TiMgSb₂O₈ in #35
functional: DFT (r2SCAN)
net magnetization: 0.00 μ_B/atom

Zn₂Cd₄Ca₂BaP₆ in #12
functional: DFT (r2SCAN)
net magnetization: 0.00 μ_B/atom

In₂SrAsP in #11
functional: r²SCAN+rVV10
net magnetization: 0.00 μ_B/atom

Sn₂InNi₃ in #191
functional: DFT (r2SCAN)
net magnetization: 0.00 μ_B/atom

InCd₂Mg₂AsSe₄ in #160
functional: DFT (r2SCAN)
net magnetization: 0.00 μ_B/atom

Al₂Ta₅Hf in #115
functional: DFT (r2SCAN)
net magnetization: 0.00 μ_B/atom

LuKO₂ in #166
functional: hybrid DFT (HSE06)
net magnetization: 0.00 μ_B/atom

La2PbSe in P4/mmm
functional: r²SCAN+rVV10
net magnetization: 0.00 μ_B/atom

MnNiMgF₆ in #31
functional: r²SCAN+U
remark: the magnetic order is undecided
net magnetization: 0.33 μ_B/atom

KCdBr3 in R-3
functional: r²SCAN+rVV10
net magnetization: 0.00 μ_B/atom

ilmenite SnTiO₃
functional: DFT (r2SCAN)
net magnetization: 0.00 μ_B/atom

SnTi₂CaO₆ in #26
functional: DFT (r2SCAN)
net magnetization: 0.00 μ_B/atom

Al₅ZnNb₂ in #123
functional: DFT (r2SCAN)
net magnetization: 0.00 μ_B/atom

WZrLiNaN₄ in #7
functional: DFT (r2SCAN)
net magnetization: 0.00 μ_B/atom

InTi₃ in #139
functional: DFT (r2SCAN)
net magnetization: 0.00 μ_B/atom

MgAl2SiO6 in R3
functional: DFT (r2SCAN)
net magnetization: 0.00 μ_B/atom

Mn3ScO6 in Ibca
functional: DFT (r2SCAN)
remark: the magnetic order is undecided
net magnetization: 0.00 μ_B/atom

MnRbN₂ in #64
functional: DFT (r2SCAN)
net magnetization: 0.00 μ_B/atom

Be₅CdNa₃K₉F₂₄ in #146
functional: r²SCAN+rVV10
net magnetization: 0.00 μ_B/atom

Pd₅BaSb₄ in #82
functional: DFT-PBEsol
net magnetization: 0.00 μ_B/atom

OsSc₄Cl₄ in #15
functional: r²SCAN+rVV10
net magnetization: 0.00 μ_B/atom

Sn₃InNaGe₂ in #5
functional: DFT (r2SCAN)
net magnetization: 0.00 μ_B/atom

PtCaO₂ in #12
functional: DFT (r2SCAN)
net magnetization: 0.00 μ_B/atom

AlNb₂SiAs₂ in #115
functional: DFT-PBEsol
net magnetization: 0.00 μ_B/atom

Bi₈Te₉ in #166
functional: r²SCAN+rVV10
net magnetization: 0.00 μ_B/atom

Al₂Mn₃Si₄ in #139
functional: r²SCAN+rVV10
remark: the magnetic order is undecided
net magnetization: 0.11 μ_B/atom

Ta₂Sn₂Pb₄O₁₃ in #44
functional: DFT (r2SCAN)
net magnetization: 0.00 μ_B/atom

WSn₃O₆ in #12
functional: hybrid DFT (HSE06)
net magnetization: 0.00 μ_B/atom

Ga₆Mg₁₆BaK₈F₄₈ in #225
functional: DFT (r2SCAN)
net magnetization: 0.00 μ_B/atom

LiNbO3-type magnesium titanium trioxide in #161
functional: DFT (r2SCAN)
net magnetization: 0.00 μ_B/atom

Sc₂NaPS₂ in #166
functional: r²SCAN+rVV10
net magnetization: 0.00 μ_B/atom

Ta2AgB3 in P-3m1
functional: r²SCAN+rVV10
net magnetization: 0.00 μ_B/atom